Calculated properties

PBEsol run on Ba2SnZrO6 (No. 123) finished: volume = 14.3 Å³/atom
PBEsol run on W2Si3C5 (No. 160), -2% uniaxial strain along [0001] finished: lattice constant a = 3.114 Å, lattice constant c = 39.82 Å, density = 7.629 g/cm³, mean distance to the nearest neighbour = 1.916 Å, shortest distance from C to its first shell of neighbours = 1.875 Å, longest distance from C to its first shell of neighbours = 2.076 Å